Task: estimate the r²SCAN on r²SCAN+rVV10 geometries result for a surface O atom (bonded to H and Si, and to Al of the adsorbate; donating an H bond to N; 0.9 Å below the adsorbate-free surface's top heavy atom) beside intact adsorbed AlMe3 on amorphous Si2N2O with 1.7 NH2, 3.4 OH and 3.4 NH per nm² (coverage 0.85 per nm²) (remark: one small patch, and a learned potential made the glass; the surface is metastable, as it has a lower form).
Answer: ground-state Bader charge of O -1.56 e and Q_Bader of O (final state, incl. core-hole charge) -0.96 e